First-principles data

With r2SCAN meta-GGA, we obtain for BaInBi in #156 a volume per atom of 38 Å^3/atom.